formula; system; functional; shortest Ar–O bond length, q = 0 [Å]
tetragonal GeO2; Ar_i; DD-RSH-CAM; 2.24